Simulation summary

When InGa2AsSb2 (I-4m2) is calculated with PET-MAD-S 1.6 (machine-learned potential), the wavenumber of the lowest-lying optical phonon at the Brillouin zone centre (negative if imaginary) is 46.68 1/cm.
We ran PBEsol on tetragonal Zr2PbSiO8 (No. 119) (uniaxially strained by +1.6% along [001]) and found that its energy difference ΔE with respect to the unstrained lattice is 2.969 meV/atom and its uniaxial stress (+ tensile, − compressive) is 4.787 GPa.
We ran r2SCAN on tetragonal TiSi2C3 (No. 119) and found that its formation energy is -0.23 eV per atom.
When hexagonal RuIr intermetallic (No. 187) (under biaxial strain of -3% in the (0001) plane) is calculated with RPBE, the mean density of states in a window of roughly ±0.2 eV centred on EF is 0.886 states/eV per atom and the Fermi-surface average of vF is 5.947 10⁵ m/s.
We ran rev-vdW-DF2 on ScB7N8 (Cmm2) and found that its volume per atom is 9.0 Å³ per atom.
When cubic Ge5C3 (No. 215) is calculated with BLYP, the wavenumber of the lowest-lying optical phonon at the Brillouin zone centre (negative if imaginary) is 147.3 1/cm.
We ran HSE06 on In2SSe2 (P-3m1) (-1% biaxial strain in the (0001) plane) and found that its theoretical electronic band gap is 0.65 eV.
When Sc4InN5 (I4/m) (-1.6% biaxial strain in the (100) plane) is calculated with PBE, the c-axis length is 4.476 angstrom, the crystal density is 5.225 g/cc, the nearest-neighbor distance averaged over all atoms is 2.201 angstrom, the shortest Sc nearest-neighbour distance is 2.176 angstrom, the distance from scandium to the furthest atom in its first coordination sphere is 2.328 angstrom and the strain component in the direction normal to (100) is 1.089 %.